Calculated properties

According to DFT-PBEsol, HfO2 with the monoclinic P21/c structure and dual cation substitution by Sr (6.25%) and Mo (6.25%) (stress-free, one quasi-random Hf28Sr2Mo2O64 cell) (remark: not checked against measurements) has an energy difference from the polar Pca2_1 phase, E − E(Pca2_1) of -38.4 meV per formula unit.
According to DFT-PBEsol, antipolar orthorhombic (Pbca) ZrO2 with N on 3.12% of the anion sites and Cl on 3.12% of the anion sites (stress-free, Zr32O60N2Cl2 cell) (remark: not checked against measurements) has an energy difference from the polar Pca2_1 phase, E − E(Pca2_1) of -11.5 meV per formula unit.
According to DFT (LDA), charge-compensated Pr-doped tetragonal HfO2 (P42/nmc) with Pr on 12.5% of cation sites and vacancies on 3.12% of O sites (stress-free, one quasi-random Hf28Pr4O62 cell) (remark: the same calculation in r2SCAN+rVV10 missed its lab check; the polar phase is strongly distorted; the tetragonal cell is distorted, and is tetragonal only on average) has an energy difference from the polar Pca2_1 phase, E − E(Pca2_1) of -21.0 meV per formula unit.
According to HSE06 on r2SCAN+rVV10 geometries, tetragonal (P42/nmc) ZrO2 with Y on 3.12% of the cation sites and H on 1.56% of the anion sites (stress-free, one quasi-random Zr31YO63H cell) (remark: the same calculation in r2SCAN+rVV10 missed its lab check) has an energy difference from the polar Pca2_1 phase, E − E(Pca2_1) of 29.8 meV per formula unit.
According to DFT-PBEsol, monoclinic (P21/c) Hf0.5Zr0.5O2 with C on 1.56% of the anion sites and compensating vacancies on 1.56% of the O sites (stress-free, one quasi-random Hf16Zr16CO62 cell) (remark: not checked against measurements) has an energy difference from the polar Pca2_1 phase, E − E(Pca2_1) of -66.5 meV per formula unit.
According to DFT-PBEsol, tetragonal (P42/nmc) ZrO2 with Si on 3.12% of the cation sites and Ce on 3.12% of the cation sites (stress-free, one quasi-random Zr30SiCeO64 cell) (remark: the same calculation in r2SCAN+rVV10 missed its lab check) has an energy difference from the polar Pca2_1 phase, E − E(Pca2_1) of -23.3 meV per formula unit.
According to DFT (LDA), Ho:ZrO2 in the antipolar Pbca phase, 12.5 cation% Ho, with compensating V_O on 3.12% of O sites (stress-free, one quasi-random Zr28Ho4O62 cell) (remark: not checked against measurements; a more distorted form of the stress-free polar phase is lower) has an energy difference from the polar Pca2_1 phase, E − E(Pca2_1) of -20.1 meV per formula unit.
At the HSE06 on r2SCAN+rVV10 geometries level, non-polar orthorhombic (Pbcn) Hf0.5Zr0.5O2 with Y on 6.25% of the cation sites and W on 3.12% of the cation sites (stress-free, one quasi-random Zr15Hf14Y2WO64 cell) (remark: not checked against measurements) shows an energy difference from the polar Pca2_1 phase, E − E(Pca2_1) of 16.2 meV per formula unit.